BaPd2SnP [P4/nmm] by r2SCAN meta-GGA -> L* (CIELAB colour) 79, CIELAB red-green coordinate a* -1, CIELAB b* 39, C*_ab 39
TiPd2Bi [P4/mmm] by r2SCAN meta-GGA -> L* (CIELAB colour) 81, CIELAB red-green coordinate a* 0.00, CIELAB b* 7, C*_ab 7
MoMnIrSi [F-43m] by r2SCAN meta-GGA -> L* (CIELAB colour) 80, CIELAB red-green coordinate a* -5, CIELAB b* 3, C*_ab 6
Ni3RhSi2 [Pmc21] by r2SCAN meta-GGA -> L* (CIELAB colour) 75, CIELAB red-green coordinate a* 2, CIELAB b* 1, C*_ab 2
Ba3Zn4Al2 [C2/m] by r2SCAN meta-GGA -> L* (CIELAB colour) 76, CIELAB red-green coordinate a* 6, CIELAB b* 3, C*_ab 7
Pu(BH4)2 [R-3m] by r2SCAN meta-GGA -> L* (CIELAB colour) 37, CIELAB red-green coordinate a* 7, CIELAB b* 3, C*_ab 7
PtCu2Au [P4/mmm] by r2SCAN meta-GGA -> L* (CIELAB colour) 83, CIELAB red-green coordinate a* -1, CIELAB b* 5, C*_ab 5
CaLa3Ga4 [P4/mmm] by r2SCAN meta-GGA -> L* (CIELAB colour) 85, CIELAB red-green coordinate a* -4, CIELAB b* 1, C*_ab 4
BaIrCuAl5 [Imm2] by r2SCAN meta-GGA -> L* (CIELAB colour) 79, CIELAB red-green coordinate a* 4, CIELAB b* 3, C*_ab 5
La2YGa4 [Immm] by r2SCAN meta-GGA -> L* (CIELAB colour) 76, CIELAB red-green coordinate a* -2, CIELAB b* 2, C*_ab 3
SrZr5N7 [Cmcm] by r2SCAN meta-GGA -> L* (CIELAB colour) 54, CIELAB red-green coordinate a* -2, CIELAB b* -11, C*_ab 11
Ti6C5O [C2/m] by r2SCAN meta-GGA -> L* (CIELAB colour) 69, CIELAB red-green coordinate a* -1, CIELAB b* -5, C*_ab 5
Nb2Pt9Ag [P4/mmm] by r2SCAN meta-GGA -> L* (CIELAB colour) 83, CIELAB red-green coordinate a* 0.00, CIELAB b* 0.00, C*_ab 1
DyCu2In [Fm-3m] by r2SCAN meta-GGA -> L* (CIELAB colour) 76, CIELAB red-green coordinate a* -7, CIELAB b* 7, C*_ab 9
HoRh3C [Pm-3m] by r2SCAN meta-GGA -> L* (CIELAB colour) 79, CIELAB red-green coordinate a* -6, CIELAB b* 0.00, C*_ab 6
Ca2Zn2Si3 [Cmcm] by r2SCAN meta-GGA -> L* (CIELAB colour) 74, CIELAB red-green coordinate a* 2, CIELAB b* -5, C*_ab 6